Simulation summary

compound, case, method, remark, result
amorphous indium gallium zinc oxide with an atomic ratio of In:Ga:Zn = 1:3:2, "O atom (neighbours Zn at 1.99 Å (which has 4 O), Ga at 2.06 Å (5 O), In at 2.22 Å (5 O), In at 2.39 Å (4 O); 3.49 Å from the defect) at an O vacancy holding one H (charge 0; as H on metal; the missing O was bonded to 1 In, 1 Ga and 1 Zn; nearest metals Zn at 1.9 Å, In at 2.2 Å, Ga at 2.9 Å, Zn at 3.3 Å and Zn at 3.7 Å)", HSE06 on r2SCAN geometries, a learned potential made the glass; this form is never the stable one in HSE06, integrated s spin density within the atom's PAW sphere 0.006 electrons; p-electron spin moment of the atom within its PAW sphere 0.055 electrons
amorphous InGaZnO4 (cooled at 3 K/ps), "Zn atom (neighbours O at 1.91, 1.94, 2.09, 2.17 and 2.29 Å; nearest metal Ga at 2.95 Å; 4.87 Å from the defect) at an O vacancy holding one H (charge 0; as H on metal; the missing O was bonded to 1 In, 1 Ga and 2 Zn; nearest metals Ga at 1.8 Å, Zn at 2.1 Å, In at 2.4 Å, Zn at 2.5 Å and Ga at 3.5 Å)", r2SCAN, a learned potential made the glass; it may ionize in a larger cell; this form is never the stable one in HSE06, integrated s spin density within the atom's PAW sphere 0.005 electrons; p-electron spin moment of the atom within its PAW sphere 0.003 electrons; d-projected spin population within the atomic PAW sphere 0.001 electrons
amorphous In-Ga-Zn oxide (In:Ga:Zn = 2:3:1), "In atom (neighbours O at 2.10, 2.14, 2.14, 2.19, 2.24 and 2.47 Å; nearest metal Zn at 3.01 Å; 4.21 Å from the defect) at an O vacancy (charge +1; the missing O was bonded to 1 In, 1 Ga and 1 Zn; nearest metals In at 1.9 Å, Zn at 2.3 Å, Ga at 2.6 Å, In at 3.0 Å and In at 3.2 Å)", HSE06 on r2SCAN geometries, a learned potential made the glass; this form is never the stable one in HSE06, integrated s spin density within the atom's PAW sphere 0.003 electrons; p-electron spin moment of the atom within its PAW sphere 0.000 electrons; d-projected spin population within the atomic PAW sphere 0.000 electrons
amorphous Ga-Zn-O with Ga:Zn = 1:5, "H atom (neighbours Zn at 1.59 Å (which has 3 O), Zn at 1.72 Å (3 O); nearest O at 2.45 and 2.66 Å) at interstitial H (charge 0; as H on metal; nearest metals Zn at 1.6 Å, Zn at 1.7 Å, Zn at 2.6 Å, Zn at 2.7 Å and Ga at 3.3 Å)", HSE06 on r2SCAN geometries, a learned potential made the glass; the structure isn't a minimum in HSE06; this form is never the stable one in HSE06, integrated s spin density within the atom's PAW sphere 0.132 electrons
amorphous Ga-Zn-O with Ga:Zn = 2:1, "O atom (neighbours Ga at 1.82 Å (which has 3 O), Zn at 1.96 Å (4 O), Zn at 2.15 Å (4 O), Zn at 2.26 Å (4 O); 2.37 Å from the defect) at an O vacancy (charge +1; the missing O was bonded to 2 Ga and 1 Zn; nearest metals Ga at 1.7 Å, Ga at 1.8 Å, Zn at 2.2 Å, Zn at 3.0 Å and Ga at 3.0 Å)", HSE06 on r2SCAN geometries, a learned potential made the glass; this form is never the stable one in HSE06, integrated s spin density within the atom's PAW sphere 0.005 electrons; p-electron spin moment of the atom within its PAW sphere 0.050 electrons
amorphous indium gallium zinc oxide with an atomic ratio of In:Ga:Zn = 3:1:1, "O atom (neighbours In at 2.12 Å (which has 4 O), In at 2.21 Å (6 O), In at 2.26 Å (5 O), In at 2.27 Å (6 O); 2.7 Å from the defect) at an O vacancy holding one H (charge 0; as H on metal; the missing O was bonded to 3 In; nearest metals In at 2.0 Å, In at 2.1 Å, In at 2.1 Å, Ga at 3.5 Å and In at 3.8 Å)", r2SCAN, a learned potential made the glass; it may ionize in a larger cell; this form is never the stable one in HSE06, integrated s spin density within the atom's PAW sphere 0.007 electrons; p-electron spin moment of the atom within its PAW sphere 0.049 electrons
amorphous indium gallium zinc oxide with an atomic ratio of In:Ga:Zn = 1:3:6, "O atom (neighbours Zn at 2.07 Å (which has 4 O), In at 2.10 Å (5 O), Zn at 2.11 Å (5 O), In at 2.12 Å (4 O); 2.76 Å from the defect) at an O vacancy (charge +1; the missing O was bonded to 3 In and 1 Zn; nearest metals In at 2.3 Å, Zn at 2.5 Å, In at 2.5 Å, In at 2.6 Å and In at 3.0 Å)", HSE06 on r2SCAN geometries, a learned potential made the glass; it may ionize in a larger cell; this form is never the stable one in HSE06, integrated s spin density within the atom's PAW sphere 0.010 electrons; p-electron spin moment of the atom within its PAW sphere 0.063 electrons
amorphous In-Zn oxide (In:Zn = 1:2), "O atom (neighbours Zn at 1.89 Å (which has 4 O), In at 2.04 Å (5 O), In at 2.17 Å (5 O); 2.78 Å from the defect) at an O vacancy (charge +1; the missing O was bonded to 3 In and 2 Zn; nearest metals Zn at 1.8 Å, In at 2.2 Å, In at 2.4 Å, Zn at 2.5 Å and In at 2.7 Å)", r2SCAN, a learned potential made the glass; it may ionize in a larger cell; this form is never the stable one in HSE06, integrated s spin density within the atom's PAW sphere 0.003 electrons; p-electron spin moment of the atom within its PAW sphere 0.034 electrons
amorphous-phase Ga2O3, "Ga atom (neighbours O at 1.84, 1.84, 1.87 and 1.89 Å; nearest metal Ga at 3.11 Å; 2.43 Å from the defect) at interstitial H (charge 0; as unbonded H; nearest metals Ga at 2.4 Å, Ga at 2.4 Å, Ga at 2.5 Å, Ga at 2.7 Å and Ga at 3.0 Å)", LAK on r2SCAN geometries, a learned potential made the glass; this form is never the stable one in HSE06, integrated s spin density within the atom's PAW sphere -0.003 electrons; p-electron spin moment of the atom within its PAW sphere -0.004 electrons; d-projected spin population within the atomic PAW sphere 0.002 electrons
amorphous In-Ga-O with In:Ga = 1:2, "O atom (neighbours Ga at 1.84 Å (which has 4 O), Ga at 1.85 Å (4 O), In at 2.20 Å (4 O); 3.03 Å from the defect) at an O vacancy (charge +1; the missing O was bonded to 1 In and 2 Ga; nearest metals Ga at 1.7 Å, In at 2.1 Å, Ga at 2.5 Å, In at 3.1 Å and Ga at 3.6 Å)", r2SCAN, a learned potential made the glass; this form is never the stable one in HSE06, integrated s spin density within the atom's PAW sphere 0.009 electrons; p-electron spin moment of the atom within its PAW sphere 0.065 electrons
amorphous In-Ga-Zn oxide (In:Ga:Zn = 1:2:1), "In atom (neighbours O at 2.05, 2.09, 2.13, 2.19, 2.23 and 2.59 Å; nearest metal Ga at 2.79 Å; 4.06 Å from the defect) at interstitial H (charge 0; as H on metal; nearest metals Zn at 1.7 Å, Ga at 2.3 Å, Ga at 2.6 Å, Ga at 2.9 Å and Ga at 3.0 Å)", LAK on r2SCAN geometries, a learned potential made the glass; this form is never the stable one in HSE06, integrated s spin density within the atom's PAW sphere -0.001 electrons; p-electron spin moment of the atom within its PAW sphere 0.000 electrons; d-projected spin population within the atomic PAW sphere 0.001 electrons
amorphous Ga-Zn-O with Ga:Zn = 5:1, "O atom (neighbours Ga at 1.81 Å (which has 4 O), Ga at 1.82 Å (4 O); 2.23 Å from the defect) at an O vacancy (charge +1; the missing O was bonded to 3 Ga; nearest metals Ga at 1.8 Å, Ga at 1.9 Å, Ga at 2.9 Å, Zn at 3.7 Å and Ga at 3.7 Å)", HSE06 on r2SCAN geometries, a learned potential made the glass; this form is never the stable one in HSE06, integrated s spin density within the atom's PAW sphere 0.014 electrons; p-electron spin moment of the atom within its PAW sphere 0.036 electrons
amorphous In-Ga oxide (In:Ga = 1:5), "O atom (neighbours Ga at 1.88 Å (which has 4 O), Ga at 1.90 Å (4 O), Ga at 2.01 Å (4 O); 2.87 Å from the defect) at an O vacancy (charge +1; the missing O was bonded to 3 Ga; nearest metals Ga at 1.7 Å, Ga at 1.9 Å, Ga at 2.2 Å, Ga at 3.4 Å and Ga at 3.5 Å)", HSE06 on r2SCAN geometries, a learned potential made the glass; this form is never the stable one in HSE06, integrated s spin density within the atom's PAW sphere 0.011 electrons; p-electron spin moment of the atom within its PAW sphere 0.073 electrons
amorphous In-Zn-O with In:Zn = 1:5, "O atom (neighbours Zn at 2.00 Å (which has 4 O), Zn at 2.04 Å (4 O), Zn at 2.16 Å (4 O), In at 2.19 Å (5 O); 2.37 Å from the defect) at interstitial H (charge 0; as H on metal; nearest metals Zn at 1.6 Å, Zn at 1.8 Å, In at 2.7 Å, Zn at 2.9 Å and Zn at 2.9 Å)", LAK on r2SCAN geometries, a learned potential made the glass; the structure isn't a minimum in HSE06; this form is never the stable one in HSE06, integrated s spin density within the atom's PAW sphere 0.005 electrons; p-electron spin moment of the atom within its PAW sphere 0.116 electrons
amorphous indium gallium zinc oxide with an atomic ratio of In:Ga:Zn = 1:1:2, "O atom (neighbours In at 2.06 Å (which has 5 O), In at 2.10 Å (4 O), In at 2.13 Å (6 O); 3.39 Å from the defect) at an O vacancy (charge +1; the missing O was bonded to 3 In and 1 Zn; nearest metals Zn at 1.9 Å, In at 2.1 Å, In at 2.4 Å, In at 2.7 Å and Zn at 3.6 Å)", HSE06 on r2SCAN geometries, a learned potential made the glass; it may ionize in a larger cell; this form is never the stable one in HSE06, integrated s spin density within the atom's PAW sphere 0.007 electrons; p-electron spin moment of the atom within its PAW sphere 0.057 electrons
amorphous Ga-Zn oxide (Ga:Zn = 1:2), "Zn atom (neighbours O at 1.95, 1.98, 2.01 and 2.06 Å; H at 1.81 Å; nearest metal Ga at 2.89 Å; 1.81 Å from the defect) at interstitial H (charge 0; as H on metal; nearest metals Zn at 1.8 Å, Zn at 2.3 Å, Zn at 2.4 Å, Ga at 2.7 Å and Ga at 2.8 Å)", r2SCAN, a learned potential made the glass; the structure isn't a minimum in HSE06; this form is never the stable one in HSE06, integrated s spin density within the atom's PAW sphere -0.006 electrons; p-electron spin moment of the atom within its PAW sphere 0.004 electrons; d-projected spin population within the atomic PAW sphere 0.047 electrons
amorphous indium gallium zinc oxide with an atomic ratio of In:Ga:Zn = 10:1:1, "In atom (neighbours O at 2.09, 2.11 and 2.27 Å; nearest metal In at 3.20 Å; 2.19 Å from the defect) with the most spin in its sphere at an O vacancy (charge +1; the missing O was bonded to 3 In and 1 Zn; nearest metals In at 2.2 Å, In at 2.2 Å, Zn at 2.7 Å, In at 2.8 Å and Zn at 3.7 Å)", HSE06 on r2SCAN geometries, a learned potential made the glass; this form is never the stable one in HSE06, integrated s spin density within the atom's PAW sphere 0.170 electrons; p-electron spin moment of the atom within its PAW sphere 0.087 electrons; d-projected spin population within the atomic PAW sphere 0.002 electrons